Simulation summary

When a (100)-oriented surface of V$_2$Ni$_{13}$ intermetallic (space group P$\bar{1}$, no. 2) (8.5 Å thin film) is calculated with DFT-HSE06, the calculated E$_{gap}$ is 0.0 eV.

We ran DFT-r2SCAN on a (100) film of AlB2P2As (about 9 Å thick (on the ordered crystal's own axes), with N for the outermost As) and found that its density of electronic states g(E) within roughly 0.2 eV on either side of the Fermi level is 0.112 states/eV per atom.

We ran MACE-MPA-0 (machine-learned potential) on a neutral vacancy on the Pd sublattice (V$_{Pd}$) (site 1 of 5) in chromium palladium telluride (CrPd$_{14}$Te) (space group P4/mmm, no. 123) (vs. pure elements, 32 atoms/cell) and found that its E$_f$ is 1.3 eV.

We ran DFT-PBEsol on a (001)-oriented surface of strontium metavanadate (space group C2/c, no. 15) (8.4 Å thin film) and found that its valence band maximum below the vacuum level is 6.6 eV.

When a 2D sheet of hafnium(IV) sulfide (space group R$\bar{3}$m, no. 166) (2L) is calculated with mTASK, the hole conductivity effective mass (directional harmonic mean) is 0.294 m₀.

When Zr3PtNi2Zn3 (space group P-62m) is calculated with SevenNet-0 (machine-learned potential), the lowest zone-centre optic mode frequency (negative when imaginary) is 73.29 cm-1.

When a (11$\bar{2}$0)-oriented surface of hafnium zirconium bismuth phosphide (Hf$_3$ZrBi$_2$P$_2$) (space group P3m1, no. 156) (7.6 Å thin film) is calculated with HSEsol, the calculated E$_{gap}$ is 0.0 eV.

We ran DFT (LDA) on a Br atom occupying a Te lattice site (Br$_{Te}$) in Mo$_2$Se$_3$Te (space group P$\bar{6}$m2, no. 187) (site fraction 1/6) (remark: doubtful: it includes the strain energy of another functional's geometry) and found that its substitutional energy is -0.1 eV.